First-principles data

4H-SiC (space group P63mc), C on Si's site next to S on C's site, 4H polytype, charge +1, spin 1/2, on the hexagonal site of C and the quasi-cubic site of Si, about Cs symmetry, nucleus: Si with 4 C at 1.87 to 1.95 Å, 3.06 Å from the atom with the most spin, mean of 2 alike by DD-PBE0 on HSE06 geometries (remark: the isotropic part lacks core polarization) → isotropic hyperfine constant a(²⁹Si) -19.6 MHz, ²⁹Si dipolar hyperfine coupling T (A∥ = a_iso + 2T) -1.77 MHz